Simulation summary

## the gas-phase dissociative ionization e⁻ + IrFCl2 → IrFCl⁺ + Cl + 2 e⁻
CCSD(T)//ωB97X-D3(BJ) results
remark: not checked against measurements
thermochemical threshold energy at 0 K: 12.63 eV

## 4H-SiC in P6₃mc, #186, point defect Be_C, substitutional site 2a, coordination number 4 with Si ligands, mean bond length at the site 1.89 Å
r2SCAN meta-GGA results
Bader charge of the Be atom (defect charge +4): 1.54 e
Bader charge of the Be atom (defect charge +3): 1.51 e
Bader charge of the Be atom (defect charge 0): 1.34 e
Bader charge of the Be atom (defect charge -1): 1.35 e
Bader charge of the Be atom (defect charge -2): 1.38 e